DFT results

Within MACE-MPA-0+D3(BJ) (machine-learned potential), ZnPbSn2O6 [#8] is found to have a bulk modulus of 54 GPa.